{"compound": "H2O* decomposition to OH* and H* on the (211) face of rhodium carrying 1.7 acetylacetonate groups per square nanometer", "system": "1.78 nm² cell, acac: acetylacetonate", "method": "harmonic transition-state theory on optB88-vdW//rev-vdW-DF2", "remark": "the same calculation in rev-vdW-DF2 missed its lab check on clean surfaces' barriers", "log10 k_fwd (s⁻¹) at 200 °C": 5.2, "log10 k_fwd (s⁻¹) at 300 °C": 6.6, "log10 k_fwd (s⁻¹) at 400 °C": 7.5, "log10 of the site-normalized backward rate constant in s⁻¹ at unit coverages, 300 °C": 3.6}
{"compound": "CH3OH* → CH2OH* + H* on Mo(110) precovered with 2.9 (CH3)3CN/nm²", "system": "periodic surface cell of 1.75 square nanometres", "method": "harmonic transition-state theory on optB88-vdW//rev-vdW-DF2", "remark": "the same calculation in rev-vdW-DF2 missed its lab check on clean surfaces' barriers", "log10 k_fwd (s⁻¹) at 200 °C": 4.0, "log10 k_fwd (s⁻¹) at 300 °C": 5.4, "log10 k_fwd (s⁻¹) at 400 °C": 6.5, "log10 of the site-normalized backward rate constant in s⁻¹ at unit coverages, 300 °C": -0.2, "base-10 logarithm of the reaction probability per incident gas molecule at 300 °C, if not blocked by the layer": -6.6}